First-principles data

We ran r2SCAN+rVV10 on TiSTe in P-3m1, no. 164 (-3% equibiaxial strain in (0001)) and found that its strain along the (0001) plane normal is 1.716 %.
When zinc monoxide (ZnO) in P3m1, no. 156 (+1.2% equibiaxial strain in (0001)) is calculated with HSE06, the strain along the (0001) plane normal is -1.003 %.
We ran r2SCAN on V6Mo in R-3, no. 148 (-3% equibiaxial strain in (0001)) and found that its strain along the (0001) plane normal is 5.048 %.
When In3Al2GaSb6 in P31m, no. 157 (+1.5% equibiaxial strain in (0001)) is calculated with r2SCAN, the strain along the (0001) plane normal is -0.646 %.